| Formula | Case | Method | Remark | Shortest S–Mo interatomic distance involving the solute [Å] | Shortest S–Si interatomic distance involving the solute [Å] | Shortest S–N interatomic distance involving the solute [Å] | net atomic charge of the S solute (Bader) [e] | S solute Voronoi volume [Å3] |
|---|---|---|---|---|---|---|---|---|
| S substituting for Si at the coincidence interface of tetragonal MoSi2(110) with β-Si3N4(0001) | most favorable segregation site, 1 solute per 0.53 nm², supercell with 3:1 surface cells, rotation angle 29.9°, in-plane strains in Si3N4 of 3.1% and 2.8% | DFT (r2SCAN) | an idealized interface, with no sites tried inside the Si3N4 | 2.48 | 2.63 | 3.16 | -0.85 | 16.3 |